DFT results

CuPdHf in I4mm, #107, (100)-oriented surface, d$_{slab}$ = 8.4 Å by DFT-PBEsol → surface energy per unit area 2.42 J m-2
NiCuF6 in R-3, (11-20) surface, 9.7 Å film by HSEsol (remark: doubtful: the run may have ended in a false, metastable or unconverged electronic or spin state) → magnetization M 0.38 μB per atom
ordered In$_{0.125}$Ga$_{0.875}$N in Pm, #6, substitutional aluminum impurity at the gallium site (Al$_{Ga}$) (site 2 of 7), 1/14 substitution by DFT-PBEsol → substitutional energy -1.71 eV
InAlAu$_{2}$Ti$_{2}$ in Amm2, #38 by DFT-HSE06 → calculated band-gap energy 0.00 eV